First-principles data

At the PBEsol ΔSCF on r²SCAN+rVV10 geometries level, a Ti atom (in Cl3Ti; bonded to 3 Cl, and to 2 O of the surface) of the adsorbed product of the step O-H* + TiCl4 → O-TiCl3* + HCl on hydroxylated anatase TiO2(001), with 4.7 terminal OH per nm² (coverage 0.78 per nm²) (remark: its lab check passed, but had no case like this; the real surface's full reconstruction is left out; the product may have lower forms; less sure for a transition metal in a compound) shows a Ti 2p3/2 relative binding energy (substrate line set to zero) of -0.39 eV.

At the PBEsol on r²SCAN geometries level, dissolved Mn in ZrSi2 (space group Cmcm) (rich limits set by the pure elements or spontaneous vacancies, ignoring other compounds) (remark: the same calculation in r2SCAN missed its lab check) shows a Zr-rich equilibrium activation enthalpy of diffusion via V_Zr, with its most stable site as the zero of energy of 11.01 eV and an equilibrium activation energy for diffusion by the Zr vacancy mechanism, relative to its most stable site (Si-rich limit) of 6.45 eV.

According to DFT (r2SCAN), Mo-substituted α-Ga$_2$O$_3$ (R-3c, 1.56% Mo on the Ga site, 6.5×10²⁰ cm⁻³) (non-SOC calculation, ordered array of neutral impurities, host at its undoped r2SCAN lattice constants) (remark: not checked against measurements) has a shift of the valence band maximum on doping, referenced to the host atomic cores of -0.016 eV, an unfolded weight at the valence band edge E$_v$ of 98 %, an atom-projected weight of Mo at the valence band edge E$_V$ of 0.1 %, a VBM spin splitting (minority − majority) of 0.005 eV, a conduction-band shift ΔE$_c$ relative to the undoped crystal, aligned at the host cores of 0.050 eV and a spectral weight retained by the conduction band edge of 98 %.

At the ωB97M-V/C-PCM//B3LYP-D4 level, H$_3$PO$_4$ attack on a Ti(OH)$_3$-OTi(OH)$_3$ cluster representing TiO$_2$ with Ti–O bond rupture in aqueous medium (with 4 extra explicit water molecules and 1 M etchant, route where the new group first attaches to the metal) (remark: this method missed its lab check; a lower path may exist; the metal has fewer neighbors than in many solids, so may react far more easily than its film; the metal may hold too few waters; ωB97M-V's barriers on metals are below measured ones; forms with a further bridge, which can be much lower, were left out) shows an overall free-energy barrier ΔG‡ (25 °C, largest climb from the reactants or any earlier minimum) of 47.9 kJ/mol and a log10 of the per-bond transition state theory rate in s⁻¹ at 25 °C in 1 M etchant of 4.4.

At the DFT (r2SCAN) level, an O atom (bonded to 2 Ga and 1 Zn; 2.16 Å from the defect) at an O vacancy with one H 3.6 Å away (charge -1; as H on metal; the missing O was bonded to 2 Ga and 1 Zn; the metals nearest to the vacant site are Ga at 1.5 Å, Ga at 1.6 Å, Zn at 2.1 Å, Ga at 3.2 Å and Ga at 3.2 Å) in amorphous GaZnO_x (Ga/Zn = 2/1) (remark: such values missed their lab check; a learned potential made the glass; metals trap two of the electrons; includes a lasting rearrangement of the glass; the sign means little, as η is near 1) shows a ¹⁷O NMR quadrupolar coupling parameter C_Q of -3.84 MHz and a η$_Q$ of 0.99.

At the rev-vdW-DF2 level, the reaction cyclo[C(CHCH2)CHCHCHCH]* → cyclo[C(CHCH2)CCHCHCH]* + H* on Al-terminated NiAl(100) (remark: this method missed its lab check) shows an activation energy from the adsorbed reactant of 2.04 eV.

According to DFT (r2SCAN), an In atom (bonded to 5 O; 3.75 Å from the defect) at an O vacancy (charge 0; the missing O was bonded to 1 In and 3 Zn; nearest metals In at 1.4 Å, Zn at 1.9 Å, Zn at 2.0 Å, Zn at 2.2 Å and Zn at 3.2 Å) in amorphous oxide with a metal composition of In:Ga:Zn = 2:1:3 (remark: such values missed their lab check, which had only other elements; a learned potential made the glass; the sign means little, as η is near 1) has a ¹¹⁵In quadrupole coupling C_Q (eQV_zz/h) of -147 MHz and a η$_Q$ of 0.95.

According to hybrid DFT (HSE06), the chlorine–calcium complex (Cl$_{O}$–Ca$_{Al}$) in corundum (Al$_2$O$_3$) (lowest formation energy configuration for each q) (remark: not checked against measurements) has a charge-state transition level (+2/+1) referenced to the VBM of 0.32 eV, a d(E$_T$ − E$_V$)/dp, +2/+1 level of -9 meV/GPa and a pressure dependence of the (+2/+1) level depth below E$_C$, d(E$_C$ − E$_T$)/dP of 61 meV/GPa.

At the DFT (LDA) level, PbTiO$_3$ crystallized in a perovskite lattice ((111) film, 0% equibiaxial in-plane strain, Cm phase, pseudocubic axes labelled so that a ≤ b ≤ c, single-domain at 0 K and fixed strain) (remark: the same calculation in r2SCAN+rVV10 missed its lab check; the cell is polar, so this may be a frozen ferroelectric's response) shows a directionally averaged static relative permittivity ε$_r$ of 320, a static relative permittivity along the film normal of 224, an a-axis static dielectric constant of 456, a static relative permittivity along the b axis of 456 and a static relative permittivity along the c axis of 48.0.

At the rev-vdW-DF2 on r²SCAN+rVV10 geometries level, one O atom on free-standing monolayer h-BN with a divacancy (as landed) shows a m$_{opp}$,max within the PAW sphere of 0.52 μ_B and a largest on-site moment in the PAW sphere, magnitude of 0.52 μ_B.

According to transition-state theory on r²SCAN+rVV10, the etch step (*O)3Si(NH2) + HF(g) → (*O)2SiF(NH2) + *OH (HF breaking the Si-O back bond, with a neighbouring group of the surface as the proton's relay) on α-cristobalite SiO$_2$(101) with 4.9 NH$_2$ per nm² (simulation box with 1.63 nm² in-plane area) (remark: this method missed its lab check on barriers; the surface is metastable, as it has a lower form) has a log₁₀ of the barrier-crossing rate (s⁻¹ per free site) from the gas phase at 250 °C and 1 Torr of -4.6, a log₁₀ of the barrier-crossing rate (s⁻¹ per free site) from the gas phase at 600 °C and 1 Torr of -1.9, a log10 k (k in s⁻¹, reaction from the adsorbed state, 25 °C) of -11.3, a log10 k (k in s⁻¹, reaction from the adsorbed state, 250 °C) of -1.1 and a log10 k (k in s⁻¹, reaction from the adsorbed state, 600 °C) of 4.4.

According to PBEsol on rescaled r²SCAN geometries, an extra N atom in amorphous Ru70Ta30 (mean over cells, without zero-point energy) (remark: not checked against measurements; the glass itself settled at a site, which makes this unsure; a most stable site has a host atom moved to another place, and a lower one may have been missed; a learned potential made the glass) has a solution energy per atom at the most stable site relative to N$_2$ gas of -1.28 eV.